{"formula": "interstitial O near the interface of SiO2 on Si0.5Ge0.5(001) strained to Si", "case": "2.4 Å into the amorphous SiO2 from interface 1, bonded to 2 Si at charge 0, bonded to 2 Si at charge -2", "xc": "DFT (r2SCAN)", "remark": "one site in one model; shallow levels aren't counted; includes a wider rearrangement of the stack; its depth differs with its charge", "thermodynamically stable charge state for all Fermi levels in the Si0.5Ge0.5 gap [e]": -2}